DFT results

Calculations on Pb$_5$Bi$_2$Se$_2$S$_6$ in P-3m1 with r2SCAN+rVV10 yield a field gradient Vzz (Bi) of -0.083 ×10²¹ V/m², a field gradient's asymmetry (Bi) of 0.00, a quadrupole coupling size (Bi) of 0.851 MHz, a highest NQR line (Bi) of 0.142 MHz, a field gradient Vzz (Se) of -4.58 ×10²¹ V/m² and a field gradient's asymmetry (Se) of 0.00.